At the r2SCAN level, Zn₅Rh₆Hf (#65) shows a resistivity–mean free path product along the worst axis of 15.8 ×10⁻¹⁶ Ω m².